Computed values

formula; space group; theory; optical reflectivity R at 450 nm [%]; optical reflectivity R at 550 nm [%]; optical reflectivity R at 633 nm [%]; optical reflectivity R at 650 nm [%]
NpRh3 intermetallic; Pm-3m; DFT (r2SCAN); 42; 57; 65; 65